DFT results

Calculations on Ga_Si at the PtSi(110)/Si(111) interface (1.3×10¹⁴ per cm²) with DFT-r2SCAN (remark: an idealized interface; this method failed its lab check) yield a segregation energy (from the interior of Si) of -1.20 eV, a segregation energy (from the interior of PtSi) of -0.14 eV, a partition energy (inside PtSi less inside Si) of -1.07 eV and a shift of the electron barrier (doped less clean) of 0.07 eV.